According to PET-MAD-S 1.6 (machine-learned potential), CuCdInO3 (P3m1) (at 5 GPa) has a volume of 12 Å³/atom. According to PET-OMat-S (machine-learned potential), TaNbN2 (C2) (-2.4% uniaxial strain along [100]) has a volume of 11 Å³/atom. According to MACE-MPA-0 (machine-learned potential), Rb4FeSbCl12 (P4/mmm) (-3% biaxial strain in the (001) plane) has a volume of 30 Å³/atom. At the PBEsol level, NdFeNi4 (P-6m2) shows a volume of 13 Å³/atom. According to WC, La3TiAl2O9 (Cmmm) has a volume of 11 Å³/atom. At the MACE-MPA-0 (machine-learned potential) level, MgZnO2 (P3m1) (at 15 GPa) shows a volume of 11 Å³/atom. At the PBEsol level, TaNbO5 (P1) (P1 order with 67% unlike pairs) (remark: doubtful: the cells may differ in a second way, such as a distortion that only some of them made, so their differences needn't come from the stated change) shows a volume of 14 Å³/atom. According to r²SCAN+D3(BJ)-ATM, Sr2TiSnO6 (Pmm2) (at 7.5 GPa) has a volume of 12 Å³/atom.